Computed values

compound & space group & case & functional & remark & result \\
\hline
In-Ga-Zn oxide (amorphous, 2:1:2 metal atomic ratio) & - & O atom (bonded to 1 In, 1 Ga and 1 Zn at 1.83 to 2.13 Å), defect-free, melt-quenched sample 2 & LAK on r2SCAN geometries & such values missed their lab check; a learned potential made the glass & quadrupole coupling C_Q of ¹⁷O 4.53 MHz \\
single fluorine atom on the clean, distorted (100) face of cubic TaN & - & - & rev-vdW-DF2 & a soft, vacancy-free slab, unlike the real crystal & distance to the nearest Ta atom (at the easiest hop's saddle) 2.29 Å; height above the clean surface's outermost atom (at the easiest hop's saddle) 1.33 Å; Bader charge (at the easiest hop's saddle) -0.76 e; magnitude of its Hirshfeld spin moment (at the easiest hop's saddle) 0.00 μB \\
Al3Ni & Pnma & chlorine interstitial defect (Cl(i)) & DFT (PBEsol) & not checked against measurements; a host atom left its site as it relaxed & formation energy relative to that of Cl's most stable site (extreme Al-rich limit, where a native defect costs no energy) 1.52 eV; formation energy relative to that of Cl's most stable site (extreme Ni-rich limit, where a native defect costs no energy) 1.38 eV; formation energy relative to that of Cl's most stable site (chemical potentials midway between their two extremes) 1.08 eV \\
underdense amorphous InGaZnO4 of density 4.75 g/cm³ & - & Zn atom (bonded to 3 O; 3.82 Å from the defect) at interstitial H (charge -1; as H on metal; nearest metals Ga at 1.6 Å, In at 2.2 Å, Zn at 3.5 Å, Zn at 3.8 Å and In at 4.0 Å) & LAK on r2SCAN geometries & such values missed their lab check; a learned potential made the glass; usually not the lowest form at this charge & quadrupole coupling C_Q of ⁶⁷Zn 52.1 MHz \\
amorphous In2O3 (a-In2O3) & - & O atom (bonded to 4 In; 3.68 Å from the defect) at an O vacancy holding one H (charge +1; as H on metal; the missing O was bonded to 3 In; nearest metals In at 2.2 Å, In at 2.2 Å, In at 2.3 Å, In at 3.8 Å and In at 3.8 Å) & DFT (r2SCAN) & such values missed their lab check; a learned potential made the glass & quadrupole coupling C_Q of ¹⁷O -3.17 MHz; field-gradient asymmetry η 0.79 \\
second transition state in the aqueous cleavage of the Si-O bond of Si(CH(CH3)2)(OH)2-OSiH3 (a cluster model of a low-k film or a silane's monolayer) by HF & - & 3 further explicit waters, etchant at 1 mol/L, associative path; at this point: H transfer & ωB97M-V/SMD//B3LYP-D4 & - & Si-O Wiberg bond order (bond to the leaving group) 0.41; intrinsic atomic orbital charge on the central Si 1.80 e; intrinsic atomic orbital charge on the leaving O -0.92 e \\
AlN(0001), with NH2 on three in four of the top Al atoms and NH3 on the rest & - & reaction N-H* + MoO2Cl2 → N-MoO2Cl* + HCl, 1.00 nm² cell & optB88-vdW//r2SCAN+rVV10 & r2SCAN+rVV10 missed its lab check on barriers; a higher saddle may lie on the way; a lower path may exist; includes a surface proton's move; other bonds change too; the polar slab has an unscreened field; the saddle may be that of another motion & activation barrier (from the adsorbed state) 0.65 eV \\
the aqueous equilibrium [HfCl(OH)3(H2O)2] + Cl⁻ + H⁺ ⇌ [HfCl2(OH)2(H2O)2] + H2O & - & - & DLPNO-CCSD(T)/CBS//B3LYP-D4 plus ωB97M-V/SMD solvation with no outer waters and a literature proton hydration energy & not checked against measurements, and ωB97M-V/SMD's mean absolute error on binding constants is 8.1 log units & log10 of the equilibrium constant at 25 °C 9.1 \\